Compound, Space group, Method, Volume [A^3/atom]
NaYB2C6, P-6m2, DFT-r2SCAN, 10.5